Calculated properties

HSE06 run on orthorhombic BeMnO2 (Pna21) finished: formation energy per atom = -2.34 eV atom⁻¹